Computed values

- NbRuSi (P-6m2), +2% biaxial strain in the (10-10) plane: r²SCAN+rVV10 average DOS within approximately ±0.2 eV of the Fermi level 0.523 states/eV per atom, mean Fermi velocity ⟨vF⟩ 5.342 10⁵ m/s, strain energy 13.76 meV/atom, half-trace of the in-plane stress tensor (compression negative) 7.157 GPa
- TaNb2TiC4 (P3m1): HSE06 hybrid DFT (remark: doubtful) average DOS within approximately ±0.2 eV of the Fermi level 0.352 states/eV per atom
- Ti2RhAl3 (P3m1): GGA-PBEsol average DOS within approximately ±0.2 eV of the Fermi level 0.603 states/eV per atom, modulus of rigidity (Hill average) 44.25 GPa, isotropic Young's modulus in the Voigt–Reuss–Hill (VRH) scheme 118.1 GPa, C11 174.3 GPa, C12 99.54 GPa, C13 64.05 GPa
- ordered Hf0.5Zr0.5In0.5Ga0.5 (P4mm): AM05+SOC average DOS within approximately ±0.2 eV of the Fermi level 0.706 states/eV per atom, mean Fermi velocity ⟨vF⟩ 4.049 10⁵ m/s
- Zr3MnO (Pm-3m), -2% uniaxial strain along [110]: HSE06 hybrid DFT average DOS within approximately ±0.2 eV of the Fermi level 0.517 states/eV per atom, spin polarization around the Fermi energy -33.73 %, maximum spin magnetic moment on a single atom 4.414 Bohr magnetons, strain energy 3.992 meV/atom, uniaxial tensile stress (negative in compression) -3.653 GPa
- V2InN (R-3m): SCAN average DOS within approximately ±0.2 eV of the Fermi level 0.887 states/eV per atom, mean Fermi velocity ⟨vF⟩ 3.212 10⁵ m/s
- D019 Ni3Sn, -1.2% uniaxial strain along [1-100]: DFT-LDA average DOS within approximately ±0.2 eV of the Fermi level 0.593 states/eV per atom
- RuCu8 (I4/mmm), at 9 GPa: r2SCAN meta-GGA average DOS within approximately ±0.2 eV of the Fermi level 0.608 states/eV per atom
- TiTaGaC (P-3m1), -3% biaxial strain in the (0001) plane: HSE06 hybrid DFT average DOS within approximately ±0.2 eV of the Fermi level 0.202 states/eV per atom, strain energy 34.54 meV/atom, half-trace of the in-plane stress tensor (compression negative) -14.13 GPa
- marcasite-type RuN2, +4.5% uniaxial strain along [001]: DFT-LDA (remark: doubtful: the average over energy may be far from the value at the Fermi level itself, and can even change the other way) average DOS within approximately ±0.2 eV of the Fermi level 0.472 states/eV per atom
- Fe3Co4Ge (P4/mmm), at 4 GPa: PBEsol+SOC average DOS within approximately ±0.2 eV of the Fermi level 0.787 states/eV per atom, maximum spin magnetic moment on a single atom 2.787 Bohr magnetons, magnitude of the largest atomic orbital magnetic moment 0.072 Bohr magnetons
- ordered Zr0.5Ti0.5NiGe2 (P4mm): GGA-PBEsol average DOS within approximately ±0.2 eV of the Fermi level 0.689 states/eV per atom